vdW-DF-C09 gives ordered Mg₀.₂₅Cd₀.₇₅Te (R3m, no. 160) a m_e* of 0.08 m_e.
r2SCAN+SOC predicts that rubidium lead trichloride (RbPbCl₃) (R-3c, no. 167) has a m_e* of 0.33 m_e.
GGA-PBEsol predicts that Mg1 O6 Pb1 Ta1 Y1 (F-43m, no. 216) has a m_e* of 0.77 m_e.
GLLB-SC predicts that alpha-quartz germanium dioxide (P3₁21, no. 152) (-0.75% strain applied along the [1-100] axis) has a m_e* of 0.47 m_e.
HSE06 predicts that CsHS (P21/m) has a m_e* of 0.39 m_e.
optB88-vdW predicts that Pb1 S2 Sn1 (Amm2, no. 38) (ε_biax = +2% in the (001) plane, all other strains zero) (remark: doubtful: the k-points may have missed a band edge, or a crossing of bands) has a m_e* of 0.23 m_e.
GFN1-xTB (tight binding) predicts that S6 Se1 Te1 W4 (P1, no. 1) (remark: doubtful: it relaxed to a cell whose proportions differ from the given one's by over 8%) has a m_e* of 0.74 m_e.
r2SCAN-L gives CaPdO3 (P63/mmc) (at 12 GPa) a m_e* of 0.83 m_e.
HSE06 predicts that carbon disulfide (CS₂) (P4₂/mnm, no. 136) (pressure: 1 GPa) has a m_e* of 0.89 m_e.
r2SCAN+D3(BJ) predicts that C12H6N2O2S2 (P21/c) (at 2 GPa) (remark: doubtful) has a m_e* of 2.28 m_e.
optB86b-vdW gives Ge2 O8 Ti1 Zr1 (I-4, no. 82) (remark: doubtful) a m_e* of 6.79 m_e.
r2SCAN+rVV10+SOC predicts that At2 Sn1 (R-3m, no. 166) (in the unit cell of PbAt₂) has a m_e* of 0.15 m_e.
GGA-PBEsol gives K1 S2 Sc1 Se2 Si1 (P2₁, no. 4) (remark: doubtful) a m_e* of 1.41 m_e.
r2SCAN+D3(BJ) gives ordered In₀.₂₅Ga₀.₇₅Se (R3m, no. 160) a m_e* of 0.13 m_e.
rVV10 predicts that C₄H₁₂CuN₂O₄ (P2₁/c, no. 14) (remark: doubtful: two programs disagree under rVV10) has a m_e* of 4.76 m_e.
BLYP gives Li1 Nb1 Rh1 Tl1 (F-43m, no. 216) a m_e* of 0.31 m_e.
MS1 gives krypton (Kr) (Fm-3m, no. 225) a m_e* of 0.54 m_e. As measured, Kr (solid, Fm-3m) has an electron mass of 0.5 m_e (from Wannier series of methyl iodide impurity, impurity absorption spectra).
optB86b-vdW gives O1-NiO2 (P-3m1) (-1.5% uniaxial strain along [0001]) (remark: doubtful: it relaxed to a cell whose proportions differ from the given one's by over 8%) a m_e* of 0.73 m_e.
r²SCAN gives Ag3 P11 (Cm, no. 8) ((001)-plane biaxial strain: -1.5%) a m_e* of 0.48 m_e.
rVV10 gives C₄₆H₅₄Si₂ (P-1, no. 2) (remark: doubtful) a m_e* of 4.03 m_e.
mBEEF predicts that Ge3 Mg4 Se5 Te2 (R3m, no. 160) ((0001)-plane biaxial strain: -2%) has a m_e* of 0.26 m_e.
MGGAC gives As2 O8 Pb1 Ti1 (C2/m, no. 12) ((010)-plane biaxial strain: +4.5%) a m_e* of 1.61 m_e.
TASK predicts that Sr4CaS5 (I4/mmm) (remark: doubtful) has a m_e* of 0.43 m_e.
HLE16 gives Cu1 Hf1 Li1 S4 Zn1 (P222, no. 16) (uniaxial strain ∥ [010]: +2%, transverse dimensions constant) a m_e* of 0.76 m_e.
PBEsol+D3 gives carbon dioxide-III (Cmce, no. 64) (-1.2% strain applied along the [100] axis) (remark: doubtful: the differences between the cells may be largely numerical noise or rounding) a m_e* of 1.61 m_e.
GGA-PBEsol gives BaBi2HfO6 (R3) (+1.5% shear strain between [0001] and [1-100]) (remark: doubtful) a m_e* of 0.84 m_e.
r²SCAN predicts that PbZn2O3 (Immm) has a m_e* of 0.87 m_e.
BLYP gives magnesium telluride (MgTe) (F-43m, no. 216) (pressure: 3 GPa) a m_e* of 0.18 m_e.
HSE06 predicts that Ga1 Ni2 O6 Sb1 (R3, no. 146) has a m_e* of 0.32 m_e.
r²SCAN predicts that BaAgNaSe2 (Cmme) has a m_e* of 0.19 m_e.
r²SCAN gives ordered Mg₀.₂₅Cd₀.₇₅Se (R3m, no. 160) a m_e* of 0.13 m_e.
HSE06 predicts that ruthenium tetraphosphide (RuP₄) (C222₁, no. 20) (in the unit cell of FeP₄) has a m_e* of 0.33 m_e.